DFT results

Formula, Symmetry, Functional, Result
Rb6Sn2S7, P212121, r²SCAN+rVV10, average QTAIM charge of Rb 0.82 e; average QTAIM charge of Sn 1.55 e; average QTAIM charge of S -1.14 e
ScHfInGa, P4mm, r2SCAN, small-sphere absorption in water over the 400–700 nm range 14 μm²/μm³; small-sphere absorption in water over the 700–1350 nm range 6.5 μm²/μm³
SrCaLa₂S₄, P2/m, r²SCAN+rVV10, interband ε2 at 0.5 eV 2.7; interband ε2 at 0.75 eV 5.3; interband ε2 at 1 eV 4.9; interband ε2 at 1.25 eV 1.7; interband ε2 at 1.5 eV 1.1; interband ε2 at 2 eV 1.7
Li₂MoOF₅, Cm, r²SCAN+U, average QTAIM charge of Li 0.92 e; average QTAIM charge of Mo 2.84 e; average QTAIM charge of O -0.89 e; average QTAIM charge of F -0.76 e